DFT results

formula, space group, method, DOS within ~0.4 eV of EF [states/eV per atom]
Ta2NbAlCN3, Pmm2, DFT (PBEsol), 0.290